First-principles data

formula; space group; case; method; remark; result
diamond-cubic germanium; Fd-3m, No. 227; (Bi_Ge + P_Ge) complex, total magnetization (μB): 0 for q = +2, 1 for q = +1; HISS + one-dimensional multiphonon theory with HSE06 coupling; "one charge is never the lowest (negative U); the pair isn't bound at some charges; from an extrapolated curve; other routes probably dominate; such values missed their lab check badly, and real capture can be far faster"; direct non-radiative multiphonon capture cross-section for electrons at 300 K, defect initially in charge state +2 1.1e-16 cm²
monoclinic zirconia; P21/c, No. 14; As_Zr center, total magnetization (μB): 1 for q = 0, 0 for q = -1; r²SCAN + one-dimensional multiphonon theory with HSE06 coupling; "one charge is never the lowest (negative U); depends on where the coupling is taken; such values missed their lab check badly, and real capture can be far faster"; direct non-radiative multiphonon capture cross-section for electrons at 300 K, defect initially in charge state 0 6.6e-24 cm²